Computed values

At the r2SCAN level, trigonal CaIrAsO6 in P-31c shows an elastic stiffness C11 of 283 GPa, an elastic stiffness C12 of 143 GPa, an elastic stiffness C13 of 64.0 GPa, an elastic stiffness C33 of 125 GPa, an elastic stiffness C44 of 48.8 GPa and an elastic stiffness C15 of 15.7 GPa.

According to r2SCAN, orthorhombic intermetallic YAg3Al2 in Cmmm has an elastic stiffness C11 of 174 GPa, an elastic stiffness C12 of 60.4 GPa, an elastic stiffness C13 of 52.0 GPa, an elastic stiffness C22 of 159 GPa, an elastic stiffness C23 of 69.7 GPa and an elastic stiffness C33 of 197 GPa.